Relaxed structures from a DFT study of NH2NH adsorbed on Mo(321) precovered with 3.6 N(CH3)2 per nm²

They can include metastable forms and reference structures, such as a clean host or a free molecule. Learned potentials proposed many of the starting structures, and made any amorphous part.

A slab (C8H27Mo66N6), relaxed in rev-vdW-DF2 with the first 30 atoms held:
107
Lattice="9.9571 0 0 -1.9914 11.1768 0 0 0 25" pbc="T T F"
Mo 0 0 6
Mo 7.966 1.863 6
Mo 5.974 3.726 6
Mo 3.983 5.588 6
Mo 1.991 7.451 6
Mo 0 9.314 6
Mo 2.987 0.532 6.841
Mo 0.996 2.395 6.841
Mo 8.961 4.258 6.841
Mo 6.97 6.121 6.841
Mo 4.978 7.983 6.841
Mo 2.987 9.846 6.841
Mo 5.974 1.065 7.683
Mo 3.983 2.927 7.683
Mo 1.991 4.79 7.683
Mo 0 6.653 7.683
Mo 7.966 8.516 7.683
Mo 5.974 10.379 7.683
Mo 8.961 1.597 8.525
Mo 6.97 3.46 8.525
Mo 4.978 5.322 8.525
Mo 2.987 7.185 8.525
Mo 0.996 9.048 8.525
Mo -0.996 10.911 8.525
Mo 3.983 0.266 9.366
Mo 1.991 2.129 9.366
Mo 0 3.992 9.366
Mo 7.966 5.854 9.366
Mo 5.974 7.717 9.366
Mo 3.983 9.58 9.366
Mo 6.997 0.814 10.206
Mo 4.994 2.682 10.216
Mo 3.001 4.53 10.224
Mo 1.013 6.394 10.225
Mo -0.98 8.254 10.225
Mo 6.985 10.118 10.224
Mo 5.996 5.04 11.041
Mo 0.047 1.315 11.067
Mo 8.001 3.183 11.062
Mo 4.023 6.897 11.073
Mo 2.025 8.754 11.056
Mo 0.031 10.615 11.058
Mo 4.982 0.014 11.802
Mo 3.003 1.882 11.903
Mo 1.009 3.755 11.886
Mo 8.947 5.606 11.86
Mo 6.968 7.468 11.914
Mo 4.975 9.347 11.866
Mo 7.97 0.482 12.774
Mo 5.981 2.353 12.756
Mo 3.964 4.231 12.803
Mo 1.999 6.063 12.781
Mo -0.015 7.9 12.797
Mo 7.948 9.809 12.787
Mo 9.016 2.958 13.447
Mo 3 8.57 13.44
Mo 0.995 10.417 13.425
Mo 1 1.119 13.46
Mo 6.98 4.814 13.496
Mo 4.987 6.757 13.467
Mo 4.009 1.511 14.254
Mo 3.979 10.904 14.273
Mo -0.045 5.202 14.369
Mo 7.96 7.19 14.362
Mo 2.043 3.436 14.463
Mo 5.961 9.062 14.475
N 7.279 4.727 15.798
N 8.382 5.677 15.826
H -1.075 9.793 15.755
H 2.43 6.307 15.858
N 3.269 2.407 16.03
N 7.323 8.387 16.042
H 7.563 3.798 16.145
H 4.543 4.084 16.108
N 1.174 4.611 16.066
N 4.839 10.155 16.068
H 8.267 0.529 16.226
H 6.491 5.069 16.364
H 3.434 8.599 16.402
H 1.928 0.817 16.454
C 1.845 5.792 16.634
C -1.564 9.248 16.575
C 7.503 0.033 16.843
H 0.082 2.938 16.766
C 4.205 3.267 16.765
H 8.608 5.92 16.802
H 5.788 7.153 16.83
C 2.723 1.394 16.949
C 3.86 9.467 16.929
H 1.104 6.512 17.044
H 5.093 2.691 17.102
H -0.797 8.635 17.093
H 6.777 0.8 17.186
C 0.536 3.864 17.151
C 6.65 7.747 17.173
H 3.028 10.144 17.203
H 3.514 0.687 17.269
H 7.995 9.976 17.308
H 2.517 5.503 17.465
H 3.726 3.698 17.666
H -0.252 4.461 17.654
H 7.338 7.089 17.744
H 5.991 10.788 17.748
H 2.311 1.858 17.864
H 1.273 3.604 17.932
H 6.286 8.502 17.891
H 4.325 9.119 17.871

A slab (C8H27Mo66N6), relaxed in rev-vdW-DF2 with the first 30 atoms held:
107
Lattice="9.9571 0 0 -1.9914 11.1768 0 0 0 25" pbc="T T F"
Mo 0 0 6
Mo 7.966 1.863 6
Mo 5.974 3.726 6
Mo 3.983 5.588 6
Mo 1.991 7.451 6
Mo 0 9.314 6
Mo 2.987 0.532 6.841
Mo 0.996 2.395 6.841
Mo 8.961 4.258 6.841
Mo 6.97 6.121 6.841
Mo 4.978 7.983 6.841
Mo 2.987 9.846 6.841
Mo 5.974 1.065 7.683
Mo 3.983 2.927 7.683
Mo 1.991 4.79 7.683
Mo 0 6.653 7.683
Mo 7.966 8.516 7.683
Mo 5.974 10.379 7.683
Mo 8.961 1.597 8.525
Mo 6.97 3.46 8.525
Mo 4.978 5.322 8.525
Mo 2.987 7.185 8.525
Mo 0.996 9.048 8.525
Mo -0.996 10.911 8.525
Mo 3.983 0.266 9.366
Mo 1.991 2.129 9.366
Mo 0 3.992 9.366
Mo 7.966 5.854 9.366
Mo 5.974 7.717 9.366
Mo 3.983 9.58 9.366
Mo 6.973 0.815 10.248
Mo 5.007 2.657 10.216
Mo 3.01 4.528 10.216
Mo 1.021 6.389 10.205
Mo -0.987 8.268 10.21
Mo 6.977 10.114 10.232
Mo 4.034 6.913 11.047
Mo 0.02 10.619 11.035
Mo 0.03 1.301 11.062
Mo 7.993 3.179 11.086
Mo 6.018 5.024 11.065
Mo 2.019 8.777 11.056
Mo -0.974 5.604 11.827
Mo 4.972 0.031 11.884
Mo 3.009 1.851 11.862
Mo 1.006 3.735 11.89
Mo 6.995 7.46 11.907
Mo 4.981 9.341 11.89
Mo 3.952 4.221 12.704
Mo 7.956 0.439 12.815
Mo 1.992 6.107 12.753
Mo 0.017 7.944 12.758
Mo 7.943 9.807 12.793
Mo 5.998 2.373 12.902
Mo 0.993 1.103 13.438
Mo 9.011 2.954 13.432
Mo 3.021 8.563 13.437
Mo 6.974 4.845 13.529
Mo 4.982 6.734 13.454
Mo 0.991 10.394 13.507
Mo 3.923 1.647 14.292
Mo 1.989 3.426 14.275
Mo 0.051 5.333 14.313
Mo 8.035 7.098 14.267
Mo 3.903 10.752 14.418
Mo 5.957 8.946 14.483
N 6.316 3.399 15.002
H 8.108 2.232 15.313
H 4.548 4.521 15.402
N 1.198 10.489 15.814
N 4.321 0.23 15.853
C 7.304 2.765 15.875
C 5.247 3.842 15.911
H 2.595 6.165 15.868
H -1.289 9.73 15.872
N 1.242 4.542 15.988
N 7.361 8.09 16.022
N 4.833 9.788 16.134
H 1.425 9.579 16.243
H 4.657 2.975 16.317
H 3.379 8.253 16.263
H 0.392 10.905 16.299
H 8.294 0.088 16.523
H 6.83 1.967 16.478
H 0.075 2.878 16.588
H 7.753 3.503 16.566
C 2.088 5.559 16.634
C -1.576 8.968 16.612
H 6.026 6.584 16.68
H 4.524 0.493 16.83
H 5.675 4.36 16.793
H -0.674 8.385 16.895
C 3.946 8.927 16.925
C 0.622 3.717 17.036
C 6.866 7.178 17.062
C 5.545 10.674 17.058
H 2.853 5.08 17.279
H 1.482 6.23 17.277
H 7.666 6.481 17.387
H 3.236 9.536 17.523
H 8.006 9.465 17.527
H 6.835 0.19 17.57
H 4.514 8.307 17.642
H 1.399 3.303 17.709
H -0.076 4.313 17.658
H 6.044 10.089 17.852
H 6.535 7.739 17.959

A slab (C8H24Mo66N4), relaxed in rev-vdW-DF2 with the first 30 atoms held:
102
Lattice="9.9571 0 0 -1.9914 11.1768 0 0 0 25" pbc="T T F"
Mo 0 0 6
Mo 7.966 1.863 6
Mo 5.974 3.726 6
Mo 3.983 5.588 6
Mo 1.991 7.451 6
Mo 0 9.314 6
Mo 2.987 0.532 6.841
Mo 0.996 2.395 6.841
Mo 8.961 4.258 6.841
Mo 6.97 6.121 6.841
Mo 4.978 7.983 6.841
Mo 2.987 9.846 6.841
Mo 5.974 1.065 7.683
Mo 3.983 2.927 7.683
Mo 1.991 4.79 7.683
Mo 0 6.653 7.683
Mo 7.966 8.516 7.683
Mo 5.974 10.379 7.683
Mo 8.961 1.597 8.525
Mo 6.97 3.46 8.525
Mo 4.978 5.322 8.525
Mo 2.987 7.185 8.525
Mo 0.996 9.048 8.525
Mo -0.996 10.911 8.525
Mo 3.983 0.266 9.366
Mo 1.991 2.129 9.366
Mo 0 3.992 9.366
Mo 7.966 5.854 9.366
Mo 5.974 7.717 9.366
Mo 3.983 9.58 9.366
Mo 6.993 0.808 10.211
Mo 4.993 2.677 10.219
Mo 3.001 4.53 10.226
Mo 1.018 6.397 10.211
Mo -0.981 8.265 10.219
Mo 6.984 10.118 10.226
Mo 0.043 1.31 11.075
Mo 8 3.167 11.06
Mo 6.006 5.036 11.064
Mo 4.026 6.899 11.076
Mo 2.026 8.756 11.06
Mo 0.032 10.624 11.064
Mo 4.979 0.013 11.814
Mo -0.995 5.602 11.814
Mo 2.997 1.883 11.914
Mo 0.993 3.754 11.885
Mo 6.98 7.472 11.914
Mo 4.976 9.342 11.885
Mo 7.96 0.478 12.784
Mo 5.967 2.338 12.765
Mo 3.961 4.228 12.803
Mo 1.986 6.067 12.784
Mo -0.007 7.926 12.764
Mo 7.943 9.816 12.804
Mo 8.98 2.985 13.449
Mo 6.972 4.837 13.441
Mo 0.998 10.425 13.441
Mo 0.986 1.138 13.468
Mo 4.969 6.727 13.469
Mo 3.006 8.573 13.45
Mo 3.993 1.515 14.27
Mo 0.011 5.3 14.303
Mo 7.975 7.102 14.271
Mo 3.995 10.888 14.304
Mo 1.996 3.443 14.475
Mo 5.98 9.032 14.475
N 3.275 2.496 16.009
H 4.693 4.074 16.001
N 7.259 8.085 16.009
H -1.267 9.652 15.996
H 8.454 0.549 16.07
N 1.004 4.601 16.055
H 2.466 6.14 16.074
N 4.992 10.195 16.056
H 1.845 1.009 16.525
H -0.349 3.039 16.546
H 5.818 6.611 16.529
H 3.629 8.645 16.553
C 7.706 0.105 16.743
C 4.266 3.341 16.699
C 1.722 5.688 16.747
C 8.254 8.926 16.698
C 2.655 1.59 16.991
C 0.117 3.92 17.014
C 6.636 7.183 16.993
C 4.103 9.521 17.018
H 7.009 0.906 17.063
H 5.093 2.72 17.099
H 1.021 6.482 17.073
H -0.882 8.302 17.104
H 3.404 0.879 17.392
H -0.69 4.596 17.357
H 7.38 6.462 17.388
H 3.305 10.205 17.367
H 7.794 9.467 17.546
H 3.803 3.873 17.552
H 2.231 5.303 17.65
H 6.22 10.898 17.649
H 2.244 2.158 17.846
H 0.682 3.595 17.907
H 6.236 7.753 17.852
H 4.67 9.191 17.909
